Simulation summary

Formula & Case & Method & Remark & O 1s BE (vs. E$_{vac}$ of the adsorbate-free surface, one-point calibration to experiment) [eV] & O 1s chemical shift referenced to the substrate's own O 1s line [eV] \\
\hline
α-cristobalite SiO2(101) with 4.9 single silanols per nm² & O atom (in Cl3HfOZn; bonded to Zn and Hf) of the adsorbed product of the step Zn-O-H* + HfCl4 → Zn-O-HfCl3* + HCl (earlier: ZnMe2 binds at O-H and loses Me as CH4, then H2O replaces the grafted group's Me with OH, releasing CH4), coverage 0.61 per nm² & PBEsol ΔSCF on r2SCAN+rVV10 geometries & its lab check passed, but had no case like this; the product may have lower forms & 536.60 & -1.34 \\
amorphous HfO$_2$ surface at a coverage of 6.7 OH per nm² & surface O atom (bonded to H and 2 Hf, and to Hf of the adsorbate; donating an H bond to O; 2.6 Å below the adsorbate-free surface's top heavy atom) beside intact adsorbed Hf(OMe)4, coverage 0.84 × 10¹⁴ cm⁻² & HSE06 ΔSCF on r2SCAN+rVV10 geometries & its lab check passed, but had no case like this; one small patch, and a learned potential made the glass & 535.68 & 1.33 \\